Computed values

* TiSe in P63/mmc, +2.4% biaxial strain in the (0001) plane, other dimensions held: rev-vdW-DF2 density of states within about 0.2 eV of the Fermi level 0.747 states/eV per atom, energy relative to the unstrained cell 13.40 meV/atom, mean in-plane stress, positive in tension 5.080 GPa
* copper aluminum oxide in P4/mmm: r2SCAN+rVV10 density of states within about 0.2 eV of the Fermi level 0.197 states/eV per atom, mean Fermi velocity 1.780 10⁵ m/s
* Ga2NAs in P3m1, +2.4% biaxial strain in the (0001) plane, other dimensions held: GGA-PBE density of states within about 0.2 eV of the Fermi level 0.138 states/eV per atom
* Hf3ZrN2 in Amm2, +1.2% uniaxial deformation along [001]: GGA-PBEsol density of states within about 0.2 eV of the Fermi level 0.438 states/eV per atom, energy relative to the unstrained cell 2.116 meV/atom, uniaxial stress, positive in tension 3.778 GPa